Computed values

Calculations on an amorphous Al2O3 layer between Pt(111) electrodes (interface ID: 1) with r²SCAN (remark: one small model of the interface; the same calculation in HSE06 failed its lab check on electron barriers) yield a hole barrier from the Fermi level to the oxide's VBM of 1.71 eV.
Calculations on an amorphous Ta2O5 layer between TiN(001) electrodes (interface ID: 2) with GGA-PBEsol (remark: one small model of the interface; the same calculation in HSE06 failed its lab check on electron barriers) yield a hole barrier from the Fermi level to the oxide's VBM of 2.69 eV.
With LAK, we obtain for a stack of orthorhombic Hf0.5Zr0.5O2 between TiN(111) electrodes with 5.6 more O per nm² (interface ID: 1) (remark: one small model of the interface; the same calculation in HSE06 failed its lab check on electron barriers) a hole barrier from the Fermi level to the oxide's VBM of 4.46 eV.
Calculations on a stack of monoclinic HfO2(010) between TiN(001) electrodes with 7.5 more O per nm² (interface ID: 1) with HSE (remark: one small model of the interface; this method failed its lab check on electron barriers) yield a hole barrier from the Fermi level to the oxide's VBM of 3.45 eV.